- strontium cobalt oxide (Sr₂Co₃O₈) (space group P-1): r²SCAN+U electron DOS effective mass 14 mₑ, effective density of states in the conduction band at 300 K 1.3e+21 cm^-3, energy offset of the next same-spin conduction band 0.13 eV, separation between the spin-up and spin-down conduction band minima 0.09 eV, hole effective mass 3.6 mₑ, hole DOS effective mass 2.3 mₑ